DFT results

| compound | space group | system | observed | functional | remark | result |
|---|---|---|---|---|---|---|
| trigonal TiTa5Al2C4 | P3m1 | substitutional Nb on the Ti site, 1 of 4 replaced | - | HSE | - | energy of substitution 0.45 eV |
| tetragonal MgTiAu4 | P4/mmm | - | - | GGA-PBEsol | - | bulk modulus B0 143 GPa |
| Ge2As2Te5 | P-3m1 | - | a = 4.084, c = 17.01 Å (trigonal) | rev-vdW-DF2 | - | cell length a 4.149 Å; c-axis length 16.68 Å |
| triclinic AgAuIn2Te8 | P-1 | - | - | MACE-MPA-0 (machine-learned potential) | - | average volume per atom 30.9 Å³/atom |
| Ir5Co7 | Pmm2 | neutral Ir vacancy (site 1 of 5), 48-atom cell | - | r²SCAN | - | mean outward relaxation of the nearest neighbours around the defect -0.067 Å; largest displacement of a host atom 0.101 Å |
| rhombohedral Rb4MnBr6 | R-3c | neutral vacancy on the Rb sublattice (8-fold site), 44-atom supercell, elemental reference states | - | r²SCAN+rVV10 | - | formation energy E_f 4.55 eV |
| trigonal ordered Cd0.875Hg0.125S | P3m1 | neutral vacancy on the S sublattice (site 8 of 8), 48-atom supercell, elemental reference states | - | HSE | doubtful: it includes the strain energy of another functional's geometry | formation energy E_f 2.40 eV |
| CdSbP | C2 | - | - | GGA-PBEsol | - | formation energy 0.00 eV atom⁻¹ |
| In2Ga2S5Se | C2 | (100) surface, 18.6 Å film | - | DFT-LDA | doubtful: the cells may differ in a second way, such as a distortion that only some of them made, so their differences needn't come from the stated change | electron affinity 5.27 eV |
| monoclinic CoPt4Cu7 | P2/m | - | - | GGA-PBEsol | - | average volume per atom 12.7 Å³/atom |
| orthorhombic ZrNi5B2 | Immm | (100) surface, d_slab = 8.4 Å | - | DFT-LDA | - | work function 4.46 eV |
| orthorhombic La2AlSi | Amm2 | - | - | PET-OMAD-S (machine-learned potential) | without LO-TO splitting | highest phonon wavenumber at q = 0 (without LO–TO splitting) 326 1/cm |